crystal; case; method; remark; segregation energy from a substitutional site in bulk RhAl (negative if bound) (mean per antisite atom) [eV]
rhodium in place of aluminum at an asymmetric 52.2° Σ75 (3 4̄ 0)/(2 1̄1 10) grain boundary in RhAl with the CsCl structure; areal antisite concentration of 1.5 nm⁻², lowest-energy geometry obtained; r²SCAN; not checked against measurements; -1.76